Al2CaS4 (I422, tetragonal) was studied in LDA, where its volume per atom equals 20 Å3/atom.
Within r2SCAN, CaScCu2Pb2 (P-3m1) (+1% biaxial strain in the (0001) plane) (remark: without LO-TO splitting) is found to have a highest phonon wavenumber at q = 0 (without LO–TO splitting) of 209 cm^-1.
Within PET-OMat-S (machine-learned potential), CoAlLi2O4 (P2/m, monoclinic) is found to have a frequency of the lowest Γ-point optical mode (negative values denote imaginary frequencies) of 206.1 cm^-1.
Within HSE06, ordered RbAgSe0.5Te0.5 (P-6m2, hexagonal) ((10-10) plane strained biaxially by -2%) is found to have a c of 10.01 angstrom, a mass density of 5.151 g cm⁻³, an average distance from each atom to its closest neighbor of 3.004 angstrom, a minimum distance from Se to its nearest neighbors of 2.700 angstrom, a longest Se–neighbour distance in the first coordination sphere of 2.737 angstrom and a relative change in the (10-10) interplanar spacing of 1.194 %.
ZnC4H4Se2S2 (C2, monoclinic) was studied in r2SCAN, where its volume per atom equals 18 Å3/atom.
Within r2SCAN, ordered CdSe0.5Te0.5 (P3m1, trigonal) (remark: doubtful) is found to have a static dielectric constant κ of 10.
Within PET-OMat-S (machine-learned potential), LiRh3Ca2 (R-3m, rhombohedral) is found to have an enthalpy of formation of -0.3 eV per atom.
Within MACE-MPA-0 (machine-learned potential), ZnAgPdSc (F-43m, cubic) is found to have an enthalpy of formation of -0.5 eV per atom.
ordered Cd0.5Hg0.5Se0.5Te0.5 (Pmm2, orthorhombic) was studied in r2SCAN, where its frequency of the lowest Γ-point optical mode (negative values denote imaginary frequencies) equals 20.04 cm^-1, its mean κ_lat (T = 300 K) equals 0.919 W/mK and its average lattice thermal conductivity of the isotopically pure crystal at 300 K equals 0.922 W/mK.
Within r2SCAN, La3CuSnSe7 (P63) (remark: without LO-TO splitting) is found to have a highest phonon wavenumber at q = 0 (without LO–TO splitting) of 260 cm^-1.
AgMgCsTe2 (Cmme, orthorhombic) was studied in HSEsol, where its theoretical E_g (direct) equals 3.120 eV.
Sn2ZrS3Se3 (P3m1) (at 2 GPa) was studied in rVV10, where its volume per atom equals 24 Å3/atom.
Within PBEsol, ordered CuGaS0.5Te1.5 (C2, monoclinic) ((001) plane strained biaxially by +2%) is found to have a total energy per atom referenced to zero strain of 5.704 meV/atom and a direction-averaged in-plane stress σ_ip (positive for tension) of 1.841 GPa.
Within PBEsol, Ga3N2As (P3m1, trigonal) ((10-10) plane strained biaxially by -1%) (remark: without LO-TO splitting) is found to have a highest phonon wavenumber at q = 0 (without LO–TO splitting) of 635 cm^-1.
Within SCAN0, Ba2SrW2O9 (R-3m) (+3.38% shear strain between [1-100] and [0001]) is found to have a theoretical E_g (direct) of 5.134 eV.
Within PBEsol, AuNb7 (P4/mmm, tetragonal) (P = 4 GPa) is found to have a frequency of the lowest Γ-point optical mode (negative values denote imaginary frequencies) of 97.87 cm^-1.